DFT results

r2SCAN gives Re5RuAlSi3 (P4mm) a net spin moment of 0.00 Bohr magnetons per atom. PBEsol predicts that ScRu2Si2 (Pbcm) has a net spin moment of 0.00 Bohr magnetons per atom. r2SCAN gives CsY(SeO3)2 (Pa-3) a net spin moment of 0.00 Bohr magnetons per atom. r2SCAN predicts that CaGa2SiO6 (C2) has a net spin moment of 0.00 Bohr magnetons per atom. r2SCAN gives fersmite (calcium metaniobate) a net spin moment of 0.00 Bohr magnetons per atom. r2SCAN predicts that tantalum arsenide (I41md) has a net spin moment of 0.00 Bohr magnetons per atom. r²SCAN+rVV10 predicts that Mo3Se2S4 (P-62m) has a net spin moment of 0.00 Bohr magnetons per atom. r²SCAN+rVV10 predicts that Ba3SnSi2O9 (C2/c) has a net spin moment of 0.00 Bohr magnetons per atom. r²SCAN+rVV10 gives SrAg (Pnma) a net spin moment of 0.00 Bohr magnetons per atom. r2SCAN gives Be7SiN6 (Pc) a net spin moment of 0.00 Bohr magnetons per atom. r2SCAN gives CaTi2Al20 (Fd-3m) a net spin moment of 0.00 Bohr magnetons per atom. HSE06 predicts that LiCuF4 (Cmmm) has a net spin moment of 0.00 Bohr magnetons per atom.